Computed values

AlRu [Pm-3m], freestanding 1.04-nm-thick (100)-oriented thin film, 7-atomic-layer slab, Al termination on both surfaces, 300 K, current ∥ [010] by PBEsol + non-self-consistent spin-orbit coupling on rescaled r2SCAN geometries (remark: not checked against measurements) -> conductance per unit width in the ballistic limit (Fermi energy shifted by -0.2 eV) 14.6 G₀/nm, conductance per unit width in the ballistic limit (Fermi energy shifted by -0.1 eV) 13.3 G₀/nm, conductance per unit width in the ballistic limit (Fermi energy shifted by +0.1 eV) 8.98 G₀/nm, conductance per unit width in the ballistic limit (Fermi energy shifted by +0.2 eV) 8.44 G₀/nm